crystal & system & theory & remark & distance between the two bonded nitrogen atoms [Å] & harmonic frequency of the defect's highest localized mode with the host clamped [cm-1] & mean q_Bader of that N [e] \\
\hline
interstitial N2 in low-density a-InGaZnO4 (5.24 g/cm³) & charge 0, as an N2 molecule, with N bonded to no metal, and N bonded to no metal & r2SCAN & a learned potential made the glass & 1.093 & 2414 & -0.01 \\
an interstitial N2 molecule in amorphous Ga-Zn oxide (Ga:Zn = 1:5) & charge 0, as an N2 molecule, with N bonded to no metal, and N bonded to no metal & r2SCAN & a learned potential made the glass & 1.099 & 2323 & -0.07 \\
an interstitial N2 molecule in amorphous In-Ga-Zn oxide (In:Ga:Zn = 2:1:3) & charge 0, as an N2 molecule, with N bonded to no metal, and N bonded to Zn at 2.48 Å & r2SCAN & a learned potential made the glass & 1.102 & 2296 & -0.08 \\
an interstitial N2 molecule in amorphous Ga-Zn oxide (Ga:Zn = 2:1) & charge 0, as an N2 molecule, with N bonded to no metal, and N bonded to no metal & r2SCAN & a learned potential made the glass & 1.094 & 2406 & -0.03 \\
intact N2 molecule in the interstitial space of amorphous In–Ga–Zn oxide (In/Ga/Zn = 1/3/2) & charge 0, as an N2 molecule, with N bonded to no metal, and N bonded to no metal & r2SCAN & a learned potential made the glass & 1.094 & 2393 & -0.04 \\
an interstitial N2 molecule in amorphous In-Ga-Zn oxide (In:Ga:Zn = 4:2:3) & charge 0, as an N2 molecule, with N bonded to no metal, and N bonded to no metal & r2SCAN & a learned potential made the glass & 1.096 & 2350 & -0.07 \\
intact N2 molecule in the interstitial space of amorphous In–Ga–Zn oxide (In/Ga/Zn = 2/3/1) & charge 0, as an N2 molecule, with N bonded to no metal, and N bonded to no metal & r2SCAN & a learned potential made the glass & 1.095 & 2365 & -0.06 \\
N2 as a molecular interstitial in an amorphous oxide with cation composition In:Zn = 1:1 & charge 0, as an N2 molecule, with N bonded to In at 2.41 Å, and N bonded to no metal & r2SCAN & a learned potential made the glass & 1.101 & 2298 & -0.08 \\